First-principles data

Formula & Case & Functional & Remark & Result \\
\hline
Cl-terminated Si₀.₅Ge₀.₅(100)-(2×1) with one Cl per dimer atom & etch step (*Ge)(*Si)GeCl2 + Cl2(g) → (*Si)GeCl3 + *GeCl (Cl2 breaking the Ge-Ge back bond; once the site has reacted with 1 Cl2), at the Ge that starts bonded to Cl at 2.18, Cl at 2.27, Si at 2.44 and Ge at 2.52 Å, whose 2.52 Å bond breaks, 1.22 nm² cell & HSE06-D3(BJ)//r2SCAN+rVV10 & r2SCAN+rVV10 missed its lab check on barriers; a lower path may exist; includes the strain of a crowded layer; one random arrangement of the alloy & energy barrier from the adsorbed reactants to the transition state 0.57 eV; ΔE_TS vs. isolated reactants 0.49 eV; E_a,rev 2.25 eV; ΔE‡_overall (maximum of E_j − E_i with state j after state i) 0.57 eV \\
bare Si(001)-(2×1) surface, biaxial strain +3.0% & reaction BH3(g) → BH2* + H* (dissociative adsorption) at the two atoms of one dimer (bare Si and bare Si), surface supercell of 2.51 nm² & HSE06-D3(BJ)//r2SCAN+rVV10 & r2SCAN+rVV10 missed its lab check on barriers & activation barrier from the adsorbed state 0.09 eV; energy of the transition state above the separated reactants -2.13 eV; E_a,rev 0.01 eV \\